Within strained cells' stresses (r2SCAN), CdZnSb4 [P212121] (temperature: 600, bands: hse06, carriers: electrons, doping: 19) is found to have a longitudinal elastic stiffness given to AMSET of 68 GPa.

Ba2AgBi [Fm-3m] (temperature: 300, bands: hse06, carriers: holes, doping: 19) was studied in strained cells' stresses (r2SCAN+rVV10), where its longitudinal elastic stiffness given to AMSET equals 55 GPa.

Tl<sub>2</sub>SiTe<sub>3</sub> [P2<sub>1</sub>/c] (temperature: 600, bands: hse06, carriers: electrons, doping: 19) was studied in strained cells' stresses (r2SCAN+rVV10), where its longitudinal elastic stiffness given to AMSET equals 32 GPa.

SnPt<sub>4</sub>Ge<sub>3</sub>Te<sub>4</sub> [R3] (temperature: 300, bands: hse06, carriers: holes, doping: 19) was studied in strained cells' stresses (r2SCAN+rVV10), where its longitudinal elastic stiffness given to AMSET equals 217 GPa.

Within strained cells' stresses (r2SCAN), ScSeS [P-1] is found to have a longitudinal elastic stiffness given to AMSET of 100 GPa.

CuSeCl<sub>5</sub> [C2] (temperature: 300, bands: hse06, carriers: electrons, doping: 19) was studied in strained cells' stresses (r2SCAN+U+rVV10), where its longitudinal elastic stiffness given to AMSET equals 33 GPa.

Within strained cells' stresses (r2SCAN+rVV10), 2H-molybdenum ditelluride (temperature: 600, bands: hse06, carriers: holes, doping: 19) is found to have a longitudinal elastic stiffness given to AMSET of 79 GPa.

Bi2NiO4 [P4/ncc] (temperature: 600, bands: hse06, carriers: holes, doping: 19) was studied in strained cells' stresses (r2SCAN+U), where its longitudinal elastic stiffness given to AMSET equals 117 GPa.

cubic Sc2O3 [Ia-3] (temperature: 900, bands: hse06, carriers: electrons, doping: 19) was studied in strained cells' stresses (r2SCAN), where its longitudinal elastic stiffness given to AMSET equals 298 GPa.

Within strained cells' stresses (r2SCAN+rVV10), Tl<sub>3</sub>KTe<sub>2</sub>SeS [P2<sub>1</sub>] (temperature: 300, bands: hse06, carriers: electrons, doping: 19) is found to have a longitudinal elastic stiffness given to AMSET of 44 GPa.

MoWTe<sub>4</sub> [P-6m2] (temperature: 900, bands: hse06, carriers: electrons, doping: 19) was studied in strained cells' stresses (r2SCAN+rVV10), where its longitudinal elastic stiffness given to AMSET equals 81 GPa.

Within strained cells' stresses (r2SCAN), Ga<sub>4</sub>HgP<sub>4</sub>Se [R3m] is found to have a longitudinal elastic stiffness given to AMSET of 138 GPa.

cadmium diarsenide [Pna2<sub>1</sub>] (temperature: 300, bands: hse06, carriers: holes, doping: 19) was studied in strained cells' stresses (r2SCAN+rVV10), where its longitudinal elastic stiffness given to AMSET equals 82 GPa.

Within strained cells' stresses (r2SCAN), LiTiPtIn [F-43m] (temperature: 600, bands: hse06, carriers: holes, doping: 19) is found to have a longitudinal elastic stiffness given to AMSET of 219 GPa.

Within strained cells' stresses (r2SCAN+rVV10), TaAg<sub>3</sub>Se<sub>4</sub> [P-43m] (temperature: 900, carriers: electrons, doping: 19) is found to have a longitudinal elastic stiffness given to AMSET of 36 GPa.

Al<sub>2</sub>Ag<sub>2</sub>Te<sub>3</sub>S [C2] was studied in strained cells' stresses (r2SCAN+rVV10), where its longitudinal elastic stiffness given to AMSET equals 75 GPa.

Within strained cells' stresses (r2SCAN), Al5C3N [P63/mmc] is found to have a longitudinal elastic stiffness given to AMSET of 346 GPa.

Within strained cells' stresses (r2SCAN+rVV10), CdHg<sub>2</sub>MgSe<sub>4</sub> [I-42m] is found to have a longitudinal elastic stiffness given to AMSET of 71 GPa.

Within strained cells' stresses (r2SCAN), GaInAu<sub>2</sub>Te<sub>4</sub> [Pccm] is found to have a longitudinal elastic stiffness given to AMSET of 31 GPa.

SnGeSeS [P2<sub>1</sub>/m] was studied in strained cells' stresses (r2SCAN+rVV10), where its longitudinal elastic stiffness given to AMSET equals 56 GPa.

Cu<sub>3</sub>TlS<sub>2</sub> [Pbcn] was studied in strained cells' stresses (r2SCAN), where its longitudinal elastic stiffness given to AMSET equals 50 GPa.

Within strained cells' stresses (r2SCAN+rVV10), tetradymite-type Bi<sub>2</sub>Te<sub>2</sub>Se [R-3m] (temperature: 600, bands: hse06, carriers: holes, doping: 19) is found to have a longitudinal elastic stiffness given to AMSET of 54 GPa.

Within strained cells' stresses (r2SCAN+rVV10), arsenic(III) selenide [C2/m] is found to have a longitudinal elastic stiffness given to AMSET of 55 GPa.

SnGeSe2 [R3m] (temperature: 900, bands: hse06, carriers: holes, doping: 19) was studied in strained cells' stresses (r2SCAN), where its longitudinal elastic stiffness given to AMSET equals 55 GPa.

Li5SrMgBi3 [#160] (temperature: 600, bands: hse06, carriers: electrons, doping: 19) was studied in strained cells' stresses (r2SCAN+rVV10), where its longitudinal elastic stiffness given to AMSET equals 62 GPa.

indium monosulfide [Pnnm] (temperature: 600, bands: hse06, carriers: holes, doping: 19) was studied in strained cells' stresses (r2SCAN), where its longitudinal elastic stiffness given to AMSET equals 53 GPa.

Within strained cells' stresses (r2SCAN), Y3AgCuAuTe6 [Cm] is found to have a longitudinal elastic stiffness given to AMSET of 58 GPa.

Within strained cells' stresses (r2SCAN), bismuth copper oxyselenide [P4/nmm] is found to have a longitudinal elastic stiffness given to AMSET of 131 GPa.

BiAuK<sub>2</sub> [Cmcm] (temperature: 600, bands: hse06, carriers: electrons, doping: 19) was studied in strained cells' stresses (r2SCAN+rVV10), where its longitudinal elastic stiffness given to AMSET equals 29 GPa.

Li<sub>3</sub>GeSb<sub>3</sub>Te<sub>7</sub> [R3] (temperature: 600, bands: hse06, carriers: electrons, doping: 19) was studied in strained cells' stresses (r2SCAN), where its longitudinal elastic stiffness given to AMSET equals 48 GPa.

Within strained cells' stresses (r2SCAN+rVV10), NaAlSn5 [P1] (temperature: 900, bands: hse06, carriers: electrons, doping: 19) is found to have a longitudinal elastic stiffness given to AMSET of 72 GPa.

Tl<sub>3</sub>GeTe<sub>3</sub> [R-3] (temperature: 600, bands: hse06, carriers: holes, doping: 19) was studied in strained cells' stresses (r2SCAN+rVV10), where its longitudinal elastic stiffness given to AMSET equals 25 GPa.